Calculated properties

[r²SCAN+D4] orthorhombic Bi₂SO₆ (space group Ccce): static dielectric constant = 58.1
[r2SCAN] monoclinic MgY₂F₈ (space group C2/m): static dielectric constant = 8.3
[SG4] monoclinic GaAlS₂Se (space group Cm): static dielectric constant = 9.5
[PBEsol] rhombohedral Na₂PbCdCl₆ (space group R3), under uniaxial strain of +1% in the [1-100] direction: static dielectric constant = 10.4
[PBEsol] tetragonal LiZn₂GaSe₄ (space group I-42m): static dielectric constant = 9.5
[r2SCAN] CsSrCO3F (space group P-6m2), -0.75% biaxial strain in the (11-20) plane: static dielectric constant = 6.5
[PBEsol] monoclinic LiLu₂TaO₆ (space group P2₁/c): static dielectric constant = 34.0
[PBEsol] K3YLu2Te6 (space group C2/m): static dielectric constant = 13.3